compound, symmetry, theory, remark, average volume per atom [Å^3/atom]
MgZnTe2, Pna21, HSE06, -, 31.4
ordered PdBiTe0.5Se0.5, "P2_1, monoclinic", optB88-vdW, -, 25.3
ordered Sn0.5Ge0.5Se0.125S0.125Te0.75, "Pm, monoclinic", PBEsol, -, 27.0
NiCuAl2, Fm-3m, EAM (force field), -, 13.7
VNi5P, "P4/mmm, tetragonal", LDA, -, 10.8
SnCdHg2Se4, "I-42m, tetragonal", HSE06, -, 31.5
TiRh8, "I4/mmm, tetragonal", r2SCAN, -, 13.9
LuSc3In2F14, "Imm2, orthorhombic", r2SCAN, -, 14.9
BaIn6Al2, P4/mmm, MS-B86bl, -, 26.6
CaZnAsH, R-3m, r2SCAN, -, 17.8
ordered Sr0.5Ca0.5Mg2O3, "C2, monoclinic", rigid-ion Morse (force field), -, 11.6
Zn2OS, "I-42d, tetragonal", PBEsol, -, 15.0
CrFe2Pt9, "P4/mmm, tetragonal", PBEsol, -, 14.4
HfIrGe, "Pnma, orthorhombic", PBEsol, -, 16.2
Cu4Al3, "R3m, rhombohedral", PET-OMat-S (machine-learned potential), -, 13.5
Pd5AuIn6, "P2/m, monoclinic", PET-OMAD-S (machine-learned potential), doubtful, 17.5
La2Sc2BiSb, "I4mm, tetragonal", HSE06, -, 29.2
BaAl2Po4, "I422, tetragonal", PBEsol, -, 36.3
Ta2NbMoCo2, Fmm2, MACE-MPA-0 (machine-learned potential), -, 15.2
TiAlBr5Cl, "P1, triclinic", r2SCAN, -, 25.4
Cu2BiO4, I41/a, r2SCAN, doubtful, 11.6
La3Pd, Pnma, r2SCAN+SOC, -, 32.3
vanadium tetraphosphide, "C2/c, monoclinic", PET-OMAD-S (machine-learned potential), -, 15.3
Y2Ag2Mg3, "C2/m, monoclinic", PET-MAD-S 1.6 (machine-learned potential), -, 23.5